Calculated properties

compound	symmetry	system	measured	theory	remark	calculated bandgap [eV]
Pb5S2Se3	I4/mmm	biaxially strained by +3% in the (001) plane	-	evGW0@r2SCAN	-	0.8
Sr2CuZnO4	P4/mmm	biaxially strained by -1% in the (001) plane	-	r²SCAN	-	0.0
Al2Se5	I4/m	biaxially strained by +0.5% in the (001) plane	-	HSE06	-	2.4
InAuSb2	P-4m2	-	-	TPSS	-	0.0
HfSeH2	R3m	(0001) in-plane biaxial strain of -2.25%, no out-of-plane cell relaxation	-	DD-r2SCANH	-	1.0
RhGaS	Pmn21	+1% uniaxial strain along [010]	-	HSE06	-	0.8
In3AlAs3Sb	Pm	-	-	LDA	-	0.0
In2AlGaB2N6	P1	-	-	optB88-vdW	-	1.6
SiC	P42/mnm	-	SiC (α, P63mc): band gap = 3.02 eV (indirect)	MGGAC	-	2.9
lucabindiite (KAs4O6Cl)	-	-	-	PBEsol	-	3.3
ZnCdHg2SeTe3	Pmm2	-	-	MS2	doubtful: the gap is so narrow that the bands may be crossed or inverted	0.0
MgSn4Se5	R-3m	biaxially strained by +0.5% in the (0001) plane	-	r²SCAN	-	0.0
GeSiO3	R-3	-	-	HLE17	-	4.3
Al4CN2O	I-42m	-	-	HSE06	-	3.0
Nb2O5	C2/m	-	Nb2O5 (phase not stated): band gap = 3.4 eV (n-type)	HSE06	-	4.0
HAlO2	R3m	-	-	HSE06	-	7.8
FrInO2	I-42d	-	-	HSE06	-	3.1
MgCdZn2Se2S2	C2	-	-	LDA	-	1.4
SrPtH2	R-3m	lattice parameters set to BaPtH2 values	-	DSH	-	2.6
NaTl3Br4	Cmmm	+3% [010] uniaxial strain	-	HSE06	-	2.8
Hf2AlC	R-3m	on the lattice of Hf2GaC	-	HSE06	-	0.0
MgZnSSe	R3m	under 1.5 GPa pressure	-	mBJ	-	3.1
Ca2GaAl	R3m	-	-	HSE06+D3(BJ)	-	0.0
Ba4La2AlInO2	I4/mmm	-	-	HISS	-	0.0
ScZrCoZn	P4mm	+1.5% shear strain between [001] and [100]	-	PBEsol	-	0.0
PdGa	Pm-3m	-	-	HSE06	-	0.0
CsRbK2Au2Sb2	Pm	biaxially strained by -1.5% in the (001) plane	-	PBE0	-	2.2
Sc2CuSi2	P4/mbm	-	-	SCAN	-	0.0
CaZrN2	P4/nmm	-	-	DSH	-	3.0
Al2B3N4P	Imm2	-	-	HISS	-	2.4
D019 Fe3Ga	-	biaxially strained by +0.8% in the (10-10) plane	-	HSE06	-	0.0
B3N2As	I-4m2	under 2.5 GPa pressure	-	r2SCAN+rVV10	-	1.1